First-principles data

[DFT (PBE)] ordered In₀.₅Al₁.₅O₃ in R3: static permittivity = 12.5
[r2SCAN meta-GGA] CoNiPtSi6 in Imm2 (remark: doubtful: it includes the strain energy of another functional's geometry): energy of mixing from CoNi2Si6 and CoPt2Si6 in the Immm structure = 13.55 meV/atom
[r2SCAN meta-GGA] lithium peroxide in P-62m, neutral Li vacancy (site 1 of 2), Li-rich case, periodic cell with 36 atoms (remark: doubtful: it includes the strain energy of another functional's geometry): defect formation energy = 3.75 eV
[r2SCAN meta-GGA] B1 lithium hydride: energy of formation = -0.49 eV/atom; vs measured: formation enthalpy = -90.54 kJ/mol (298.15 K)
[DFT (PBEsol)] ordered In₀.₅Al₀.₅P in P-4m2, neutral In antisite on the Al site, 32 atoms/cell: calculated gap between filled and empty levels = 1.340 eV
[DFT (PBEsol)] MoSSe in P-3m1, free-standing 2D crystal, number of layers: 2: ionization energy = 5.71 eV
[LAK] TiSi2-type RuAl₂, substitutional Hg on the Al site, 1/16 substitution: calculated gap between filled and empty levels = 0.000 eV
[DFT (PBE)] ZnCd₂Sn₃O₆ in Cm: energy of formation = -1.14 eV/atom
[HSE06@PBE] In2Si2O7 in C2/m: calculated smallest direct gap = 5.018 eV
[DFT-LDA] VSnS₄ in P2/m, free-standing 2D crystal, 1-layer slab: cleavage energy = 0.36 J/m2
[DFT (PBE)] Li6Hf2O7 in C2/c, V substituting for Hf, 1 in 4 (remark: doubtful): largest spin moment on one atom = 0.938 μB
[DFT (PBEsol)] zinc metasilicate in Cm, neutral Si antisite on the Zn site (site 2 of 2), 30-atom supercell, elemental reference states: defect formation energy = -1.26 eV
[RPBE] ordered PtGe₀.₅Si₀.₅(100) slab in Pmma, 7.5 Å thick: density of states within about 0.2 eV of the Fermi level = 0.300 states/eV per atom
[DFT (PBE)] AuCu₅Sn₆ in P-3m1, substitutional In on the Sn site (site 3 of 3), 5.56% In-doped: density of states within about 0.4 eV of the Fermi level = 0.345 states/eV per atom
[SevenNet-l3i5 (machine-learned potential)] LaYAl₆ in P-6m2: shear modulus (Hill average) = 17.20 GPa, Young's modulus (Hill average) = 47.60 GPa, highest zone-centre vibration of the computed cell = 290.1 cm⁻¹, energy of mixing from YAl3 and LaAl3 in the P63/mmc structure = 16.05 meV/atom, Poisson's ratio (Hill average) = 0.384, longitudinal speed of sound in a polycrystal = 4.874 km/s
[WC] Ru₂CoCuAl₂(100) slab in Cmmm, 8.2 Å thick: net moment = 0.34 μB/atom
[DFT (PBEsol)] ZnSnAsP in Cc, neutral P antisite on the Sn site, 32-atom supercell, elemental reference states (remark: doubtful): defect formation energy = 1.27 eV
[DFT (PBEsol)] LiCuHBr(11-20) slab in R3m, 7.5 Å thick: electron affinity = 2.79 eV
[DFT (PBE)] ZrSnH3 in Cmcm: lattice constant a = 3.758 Å, lattice constant b = 11.18 Å, lattice constant c = 5.705 Å, density = 5.902 g/cm³, mean distance to the nearest neighbour = 1.969 Å, mean distance from Sn to its 2 nearest neighbours = 1.938 Å
[rev-vdW-DF2] zinc chloride in R-3m: lattice constant a = 3.560 Å, lattice constant c = 17.35 Å, density = 3.565 g/cm³, mean distance to the nearest neighbour = 2.472 Å, mean spacing of the layers = 5.785 Å; vs measured: ZnCl2 (α, I-42d): density = 2.93 g/cm³
[PET-MAD-S 1.6 (machine-learned potential)] CdAl2SnSb4 in Cm: lowest optical phonon at the zone centre (negative if imaginary) = 31.68 cm⁻¹
[DFT (PBEsol)] TiSi₂O₆ in C2: static permittivity = 5.6
[DFT (PBEsol)] Nb2HfO6 in P42/mnm: volume = 11.9 Å³/atom
[DFT (PBEsol)] ordered Sn₀.₂Si₀.₈C in R3m: lattice constant a = 3.175 Å, lattice constant c = 39.17 Å